DFT results

| formula | symmetry | system | functional | result |
|---|---|---|---|---|
| La3Rh2In3 intermetallic | #189 | - | PBEsol | density of states within about 0.4 eV of the Fermi energy 0.737 states/eV per atom; G_VRH 26.82 GPa; E_VRH 71.89 GPa; elastic modulus C11 108.4 GPa; elastic modulus C12 61.63 GPa; elastic modulus C13 61.09 GPa |
| Ta4AuC3 (tantalum gold carbide) | #194 | B(C) (site 2 of 2), with 5.56% boron | optB88-vdW | density of states within about 0.4 eV of the Fermi energy 0.385 states/eV per atom |
| SrY3In4 | P4/mmm | - | HISS | density of states within about 0.4 eV of the Fermi energy 0.452 states/eV per atom |
| Nb2W5C7 (niobium tungsten carbide) | #187 | - | LDA | density of states within about 0.4 eV of the Fermi energy 0.343 states/eV per atom |